DFT results

Formula  Space group  Case  Theory  Substitution energy [eV]
InZn₃Ca₂  No. 8  point defect Hg_In, on 1 of 4 sublattice sites  DFT-PBEsol  -0.2